Calculated properties

Within r2SCAN meta-GGA, In2PdPt9 (P4/mmm) is found to have a PDOS(EF) of palladium 4d orbitals per eV per atom of Pd of 0.99, a PDOS(EF) of platinum 5d orbitals per eV per atom of Pt of 1.06, a PDOS(EF) of indium 5s orbitals per eV per atom of In of 0.11 and a PDOS(EF) of indium 5p orbitals per eV per atom of In of 0.11.

BaCu2F8Rh (C2/m) was studied in r2SCAN+U, where its PDOS(EF) of barium 5d orbitals per eV per atom of Ba equals 0.043, its PDOS(EF) of copper 3d orbitals per eV per atom of Cu equals 2.27, its PDOS(EF) of rhodium 4d orbitals per eV per atom of Rh equals 0.27 and its PDOS(EF) of fluorine 2p orbitals per eV per atom of F equals 0.11.

Within r2SCAN meta-GGA, As2Sb3Sc6Te (C2/m) is found to have a volume-normalised absorption cross-section of a small spherical particle in water over 400–700 nm of 12 μm²/μm³ and a volume-normalised absorption cross-section of a small spherical particle in water over 700–1350 nm of 5.2 μm²/μm³.

Within r2SCAN meta-GGA, Rh2CrSb (I4/mmm) is found to have a total DOS at the Fermi energy calculated with SOC of 0.55 per eV per atom.

IrPtGa4 (I41/amd) was studied in r2SCAN meta-GGA, where its ε1 at 633 nm equals -14 and its imaginary dielectric function ε2(633 nm) equals 6.5.

Within r2SCAN meta-GGA, CoRhSb2Zr2 (Pm) is found to have an electron effective mass m* of 1.90 m_0.

C22H14N4O4 (P-1) was studied in r2SCAN+rVV10, where its distance to the convex hull equals 414 meV atom⁻¹, its cohesive energy equals 5.26 eV atom⁻¹ and its density equals 1.49 g/cc.

GeMgNa2O4 (Pc) was studied in r2SCAN meta-GGA, where its Ge 4s electron count per atom (filled states) equals 0.5, its Ge 4s-band center vs. VBM (occupied states) equals -5.87 eV, its Ge 4p electron count per atom (filled states) equals 1.0, its Ge 4p-band center vs. VBM (occupied states) equals -3.04 eV, its O 2p electron count per atom (filled states) equals 5.2 and its O 2p-band center vs. VBM (occupied states) equals -1.36 eV.

Ba2GaGePt6 (R-3m) was studied in r2SCAN meta-GGA, where its elastic shear modulus equals 28.6 GPa, its tensile modulus equals 79.0 GPa, its Poisson's ratio equals 0.38, its density equals 12.1 g/cc, its B equals 112 GPa and its A^U equals 1.9.

Within r2SCAN+rVV10, Ba3As2S7 (C2/c) is found to have a formation energy from the elements of -1.41 eV atom⁻¹.

Within HSE06 hybrid DFT, Ni5Te4 (I4/m) is found to have a max abs(m) in Ni atomic spheres of 1.00 Bohr magnetons.

Within r2SCAN+rVV10, thorium tritelluride (P21/m) is found to have a mean Bader basin volume V_Bader of Th of 23.1 Å^3 and a mean Bader basin volume V_Bader of Te of 39.9 Å^3.

Within r2SCAN+rVV10, Sb-121 Mossbauer data on O3Rb3SbSe (R3c) is found to have a Sb Mössbauer isomer shift with respect to InSb of 4.92 mm/s, a nuclear quadrupole coupling constant of antimony of -3.02 mm/s, an electric field gradient (EFG) Vzz at antimony nuclei of 6.89 ×10²¹ V/m² and a η of the EFG at Sb of 0.00.

CSTe2Y4 (P2/m) was studied in r2SCAN meta-GGA, where its Y 4d electron count per atom (filled states) equals 2.0, its C 2p electron count per atom (filled states) equals 3.4, its mean energy of the filled carbon 2p states measured from the Fermi level equals -2.25 eV, its Te 5s electron count per atom (filled states) equals 1.6, its mean energy of the filled tellurium 5s states measured from the Fermi level equals -12.06 eV and its Te 5p electron count per atom (filled states) equals 4.6.

Within r2SCAN meta-GGA, Hf7As2P2 (Imm2) is found to have a bare Drude plasma energy of 2.72 eV, a minimum unscreened plasma energy over polarizations of 2.05 eV, a lowest bulk plasmon energy of 19.41 eV, a solar absorptance αs (opaque) of 48 %, a light transmittance τv of a 10 nm layer of 26 % and a hyperbolic window width of 0.00 eV.

Ce2NaSe6Tl3 (C2/m) was studied in r2SCAN+rVV10, where its mean Bader basin volume V_Bader of Na equals 9.8 Å^3, its mean Bader basin volume V_Bader of Tl equals 30.8 Å^3, its mean Bader basin volume V_Bader of Ce equals 19.7 Å^3 and its mean Bader basin volume V_Bader of Se equals 35.0 Å^3.